crystal	symmetry	system	method	remark	result	measured
Cu2ZnSiTe2S2	C2	(100) surface	DFT-r2SCAN	-	ionization potential (IP) 4.74 eV	-
Mg2SnSiP4	I-4, No. 82	-	DFT-r2SCAN	-	static dielectric constant for point-charge screening 10.5	-
CaMoO4 (calcium molybdate)	P4/nbm, No. 125	-	DFT-r2SCAN	-	formation energy -2.71 eV per atom	CaMoO4 (powellite, tetragonal, I41/a): formation enthalpy = -1546 kJ/mol (298 K)
TmFe4Si2	Pnnm, No. 58	-	DFT-r2SCAN	-	formation energy -0.41 eV per atom	-
Ca3ZnAl4O10	Pca2_1, No. 29	-	G0W0 with spin-orbit coupling	-	calculated E_g 6.49 eV	-
Li4BaMg2	I4/mmm	-	r2SCAN+rVV10	-	compression modulus 18 GPa	-
NaLa2RuO6	P2_1/c, No. 14	-	DFT-HSE06	-	calculated E_g 2.73 eV	-
Li4CdO3	R-3m, No. 166	-	DFT-r2SCAN	-	ρ_calc 4.20 g/cm3; energy relative to competing phases 1 meV per atom; E_coh per atom 3.79 eV per atom	-
Ba4Sc3O10	I4/mmm	-	DFT-r2SCAN	-	modulus of rigidity 47 GPa; elastic modulus (E) 125 GPa	-
ZrS3	P21/m	(001) surface	r2SCAN+rVV10	-	ionization potential (IP) 6.30 eV	-
(100) MnPd7 surface	Fm-3m, No. 225	slab: large	DFT-r2SCAN	-	sulfur adsorption energy calculated with the r²SCAN functional -2.41 eV	-
YTiSbO6	P312, No. 149	-	the study of doping limits (r2SCAN, against HSE06's band edges)	-	n-type doping limit below the conduction band minimum 1.27 eV; p-type Fermi-level pinning energy above the valence-band maximum 2.79 eV; lower of the n-type and p-type doping limits 1.27 eV	-
Zr3GeO8	I-42m, No. 121	treated as non-magnetic	DFT-r2SCAN	-	calculated E_g 4.59 eV	-
GaAsO4 (gallium arsenate)	C222_1, No. 20	-	r2SCAN+rVV10	-	ρ_calc 4.12 g/cm3; E_coh per atom 4.58 eV per atom	GaAsO4 (hexagonal, P3121): density = 4.2 g/cm³ (calculated from X-ray cell)
La2EuO3	P-3m1, No. 164	-	r2SCAN+rVV10	the magnetic order is undecided	maximum magnetic moment on an individual atom 6.60 μ_B; magnetization 0.82 T; absolute DOS spin polarization at E_F 9 %; energy gain of the FM state over the most stable alternative spin configuration 2 meV per magnetic atom	-
MgCdZn2O4	I-42m, No. 121	-	DFT-r2SCAN	-	modulus of rigidity 35 GPa; elastic modulus (E) 96 GPa	-